Calculated properties

r²SCAN-D4//ωB97X-D3(BJ) gives the reactant complex of the gas-phase abstraction Hf(CH3O)4 + Cl → Hf(CH3O)3(HCHO) + HCl (doublet) (remark: not checked against measurements) a H(298 K) − ΣH(free reactants, 298 K) of -111.2 kJ mol⁻¹.

HSE06-D3(BJ)//r²SCAN+rVV10 with a ωB97M-V cluster correction gives the etch step (*N)2SiF2 + H2O(g) → (*N)SiF2(OH) + *NH (H2O breaking the Si-N back bond; once the site has reacted with 1 HF) on β-Si3N4(10-10) (NH2: 4.5 nm⁻², NH: 4.5 nm⁻²) (1.32 nm² supercell) (remark: r2SCAN+rVV10 missed its lab check on barriers; a lower path may exist) a reaction barrier measured from the adsorbed initial state of 2.15 eV, a TS energy relative to isolated reactants of 1.47 eV and a reverse activation energy of 1.85 eV.

HSE06 on r²SCAN geometries predicts that a Ga atom (bonded to 4 O; 3.07 Å from the defect) at an O vacancy holding one H (charge +1; as H on metal; the missing O was bonded to 1 In, 1 Ga and 1 Zn; nearest metals Ga at 1.8 Å, In at 2.1 Å, Zn at 2.3 Å, Ga at 3.1 Å and In at 3.7 Å) in amorphous indium gallium zinc oxide with an atomic ratio of In:Ga:Zn = 3:2:1 (remark: such values missed their lab check; a learned potential made the glass) has a quadrupole interaction constant C_Q of the ⁷¹Ga nucleus of -21.9 MHz.

DFT (r2SCAN) gives vanadium incorporated on the Zr sublattice in monoclinic zirconium(IV) oxide (P21/c) (M_tot = 1 μ_B at q = +2, M_tot = 0 μ_B at q = +1) (remark: the same atoms are lower as another defect; one charge would lose its carrier to a band; such energies were too low in their lab check) a vertical optical emission energy, conduction band to defect, charge +2 before capture of 3.31 eV.

LAK on r²SCAN geometries predicts that a Ga atom (bonded to 4 O; 3.60 Å from the defect) at an O vacancy (charge 0; the missing O was bonded to 2 In, 1 Ga and 1 Zn; nearest metals In at 1.7 Å, Ga at 1.8 Å, In at 2.7 Å, Zn at 2.7 Å and Ga at 3.6 Å) in amorphous indium gallium zinc oxide with an atomic ratio of In:Ga:Zn = 3:1:2 (remark: such values missed their lab check; a learned potential made the glass) has a quadrupole interaction constant C_Q of the ⁷¹Ga nucleus of 21.1 MHz.

optB88-vdW on rev-vdW-DF2 geometries gives an ordered monolayer of the alcohol C8H18O (R-OH → RO* + ½ H2, R = octyl) on bare TiN(100) (3.2 molecules per nm², 2 per cell) (remark: not checked against measurements) a per-molecule reaction energy ΔE_r (from the uncoated surface and gaseous reactant, ΔE_r < 0 favorable) of -2.19 eV.

rev-vdW-DF2 on r²SCAN+rVV10 geometries predicts that one Kr atom in a-Zr2Al2O7 (min.-energy site, 1 cell, d(center–nearest atom) = 1.96 Å in pristine glass, min. contact d(Kr···O) = 2.68 Å) (remark: not checked against measurements; a learned potential made the glass; bonds of the glass change) has an E_sol (vs. free gas, < 0 if bound) of 1.90 eV.

LAK on r²SCAN geometries predicts that Tl-substituted 3C-SiC (F-43m, 1.56% of the C sublattice, dopant concentration 7.6×10²⁰ cm⁻³) (periodic dopants in charge state q = 0, undoped lattice parameters from r2SCAN, w/o SOC) (remark: not checked against measurements) has a change in VBM energy due to doping, with the host atom cores as reference of -0.111 eV, a valence-band-edge spectral weight after doping of 88 %, a Tl character at the top of the valence band of 0.5 %, a spin splitting at the top of the valence band (E_minority − E_majority) of 0.010 eV, an energy shift of the bottom of the conduction band on doping, with the cores of the host atoms lined up of -0.030 eV and an unfolded weight at the conduction band edge E_c of 95 %.

G0W0@ωB97X-D3(BJ)//ωB97X-D3(BJ) gives gaseous AsMe2(OiPr) (name: isopropoxydimethylarsine) an ionisation energy of occupied level 7, counted from the highest, degenerate levels grouped of 13.9 eV, an ionisation energy of occupied level 8, counted from the highest, degenerate levels grouped of 14.5 eV, an ionisation energy of occupied level 9, counted from the highest, degenerate levels grouped of 14.9 eV, an ionisation energy of occupied level 10, counted from the highest, degenerate levels grouped of 15.4 eV, an ionisation energy of occupied level 11, counted from the highest, degenerate levels grouped of 15.8 eV and an ionisation energy of occupied level 12, counted from the highest, degenerate levels grouped of 18.1 eV.

PBEsol on r²SCAN geometries gives Fe incorporated on the B sublattice in titanium diboride (P6/mmm) (remark: not checked against measurements; may not be converged with the cell's size) a solution energy of Fe relative to bulk Fe and bulk B of 4.87 eV.

DFT (r2SCAN) gives Al incorporated on the Hf sublattice neighboring an O monovacancy in baddeleyite-type hafnium(IV) oxide (O site in a shell of 3 Hf, mean radius 2.08 Å, charge states 0 and -1 with net moments of 1 μB and 0 μB respectively, the -1 state being metastable) (remark: the host also self-traps holes; such values missed their lab check) an emission linewidth at 0 K for hole capture by the -1 charge state of 0.49 eV.

rev-vdW-DF2 gives an ordered monolayer of the thiol C7H8S (R-SH → RS* + ½ H2, R = benzyl) on bare Al(111) (3.63 molecules per nm², 1 per cell) an avg. no. of bonds to substrate of 2 per molecule and an average S–Al bond length (molecule–surface) of 2.44 Å.

HSE06 on r²SCAN geometries predicts that an In atom (bonded to 6 O; to 5 O without the defect; 3.77 Å from the defect) at an O vacancy with one H 4.2 Å away (charge -1; as H on metal; the missing O was bonded to 2 In, 1 Ga and 1 Zn; the metals nearest to the vacant site are In at 1.6 Å, In at 2.0 Å, Zn at 2.2 Å, Ga at 3.3 Å and Ga at 3.4 Å) in amorphous InGaZnO4 (remark: such values missed their lab check, which had only other elements; a learned potential made the glass; metals trap two of the electrons, and in HSE06 such forms are almost never as stable as charge +1) has a ¹¹⁵In quadrupolar coupling constant C_Q of 288 MHz.

PBEsol on HSE06 geometries gives an O vacancy with added Cl (charge +1; 0.1 Å into the amorphous SiO2 from the interface; nearest its centre are Cl at 0.0 Å, Hf at 2.5 Å and Zr at 2.5 Å) in a stack of o-Hf0.5Zr0.5O2(100)/a-SiO2 heterostructure (remark: atoms' shifts narrowly missed their lab check; one small model of the interface; the alloy is an ordered stand-in) an O 1s ΔBE due to the defect (initial state, single atom, r = 2.9 Å from the defect centre) of 0.14 eV, an O 1s ΔBE due to the defect (initial state, single atom, r = 3.0 Å from the defect centre) of 0.31 eV, an O 1s ΔBE due to the defect (initial state, single atom, r = 3.1 Å from the defect centre) of 0.15 eV, an initial-state ΔBE(O 1s) due to the defect (avg. of 2 atoms, 3.2 Å from defect center) of 0.23 eV, a Si 2p ΔBE due to the defect (initial state, single atom, r = 3.3 Å from the defect centre) of 0.21 eV and an O 1s ΔBE due to the defect (initial state, single atom, r = 3.3 Å from the defect centre) of 0.22 eV.

hybrid DFT (HSE06) predicts that Mn at an interstitial site in hexagonal moly disilicide (remark: a lower state may be missing; a charge may not be stable; a further charge may be stable; this method missed its lab check) has a lowest thermodynamically stable charge state of -2 e.

r²SCAN+rVV10 predicts that monolayer boron phosphide on a polar monolayer of α-In2Se3-type Ga2S3 (2×2 on √3×√3 cells, rotated by 30°, the polar layer strained to fit, as the polar layer's dipole switches from away from boron phosphide to toward it) (remark: not checked against measurements) has an energy change ΔE of 0.69 meV/Å², a change in the electrostatic potential jump across the slab (upper minus lower vacuum) of 2.853 V and a change in the mean electrostatic potential at boron phosphide's atoms relative to the polar layer's of 1.345 V.